Computed values

Calculations on the rhombohedral Pb3(AsO4)2(10-14) surface in R-3m, No. 166 (O termination above 2 O, As and Pb) with r2SCAN yield a shift of the outer O atoms toward the vacuum, relative to the slab midplane of -0.62 Å.
Calculations on the trigonal Rb2PdC2(21-30) surface in P-3m1, No. 164 (Rb termination above PdC2) with r2SCAN yield a shift of the outer Rb atoms toward the vacuum, relative to the slab midplane of -0.04 Å.
Calculations on the orthorhombic TaCoB2(100) surface in Pnma, No. 62 (Co termination above Ta) with r2SCAN yield a shift of the outer Co atoms toward the vacuum, relative to the slab midplane of -0.04 Å.
With r2SCAN, we obtain for the rhombohedral Sc6AsO12(21-34) surface in R-3, No. 148 (ScO3 termination above Sc4AsO6) a shift of the outer Sc atoms toward the vacuum, relative to the slab midplane of -0.19 Å.
With r2SCAN, we obtain for the monoclinic InNb3O9(001) surface in P2_1, No. 4 (2 O termination above In, O and O) a shift of the outer O atoms toward the vacuum, relative to the slab midplane of -0.16 Å.
Calculations on the (001) surface of Sc2Te in Pnma (ending in half a plane of Sc over Te, Sc, Te, Sc, Sc, Sc, ScTe, ScTe, Sc, Sc, Sc, Te, Sc, Te, 2 Sc and Te) with r2SCAN yield a shift of the outer Sc atoms toward the vacuum, relative to the slab midplane of -0.32 Å.
Calculations on the (0001) surface of In2Bi in P63/mmc (ending in half a plane of In over InBi) with r2SCAN+rVV10 yield a shift of the outer In atoms toward the vacuum, relative to the slab midplane of -0.25 Å.
Calculations on the monoclinic Mn(SeO3)2(001) surface in P2_1/c, No. 14 (a half layer of Mn termination above O) with r2SCAN+U yield a shift of the outer Mn atoms toward the vacuum, relative to the slab midplane of -1.91 Å.